Calculated properties

## tetragonal calcium magnesium beryllium phosphide (CaMgBe₄P₄) (space group I4̄m2)
AFQMC on cohesion (against r2SCAN) results
auxiliary-field quantum Monte Carlo correction to the cohesive energy: -0.09 eV atom⁻¹

## rhombohedral MoAuGeP₃ (space group R3m)
AFQMC on cohesion (against r2SCAN+rVV10) results
auxiliary-field quantum Monte Carlo correction to the cohesive energy: -0.02 eV atom⁻¹

## rhombohedral CdGaAsS (space group R3m)
AFQMC on cohesion (against r2SCAN) results
auxiliary-field quantum Monte Carlo correction to the cohesive energy: 0.07 eV atom⁻¹

## MgAl2Se4 (space group Fd-3m)
AFQMC on cohesion (against r2SCAN+rVV10) results
auxiliary-field quantum Monte Carlo correction to the cohesive energy: -0.07 eV atom⁻¹

## orthorhombic Al₅O₃N₃ (space group Pmm2)
AFQMC on cohesion (against r2SCAN) results
auxiliary-field quantum Monte Carlo correction to the cohesive energy: 0.01 eV atom⁻¹

## tetragonal silver copper aluminum sulfide (AgCuAl₂S₄) (space group I4̄)
AFQMC on cohesion (against r2SCAN) results
auxiliary-field quantum Monte Carlo correction to the cohesive energy: 0.05 eV atom⁻¹

## tetragonal barium strontium zirconium oxide (BaSrZr₂O₆) (space group I4̄2m)
AFQMC on cohesion (against r2SCAN) results
auxiliary-field quantum Monte Carlo correction to the cohesive energy: 0.07 eV atom⁻¹

## Be2CON2 (space group Pmc21)
AFQMC on cohesion (against r2SCAN) results
auxiliary-field quantum Monte Carlo correction to the cohesive energy: -0.09 eV atom⁻¹